Formula & Space group & System & Theory & Volume [Å³/atom] \\
\hline
Al2 Ga1 P3 & #8 & +1.5% uniaxial deformation along [001] & CHGNet 0.3.0 (machine-learned potential) & 21.0 \\
Br6 Cs5 Rb1 & #10 & -1.6% uniaxial deformation along [100] & PET-OMAD-S+D3(BJ) (machine-learned potential) & 34.6 \\
Bi2 Co1 O6 Ru1 & #12 & pressure: 3 GPa & MACE-MPA-0 (machine-learned potential) & 12.7 \\
Ge1 Si1 Sn1 & #8 & +1.6% equibiaxial strain in (100) & PET-OMat-S (machine-learned potential) & 27.0 \\